Calculated properties

palladium tetrafluoride(100) slab (space group I4<sub>1</sub>md), film thickness 13.2 Å by PBE → electron affinity χ 8.57 eV
MnZnOTe(11-20) slab (space group P3m1), film thickness 5.9 Å by PBE → electron affinity χ 4.11 eV
Bi2Te3 (space group R-3m), sheet, 1 layer by r2SCAN+D4 → electron affinity χ 4.23 eV; vs experimental value: Bi2Te3 (R-3m): electron affinity = 5.2 eV
Si2N2O, (010) film, about 8 Å thick, with As for the outermost N by PBEsol → electron affinity χ 4.10 eV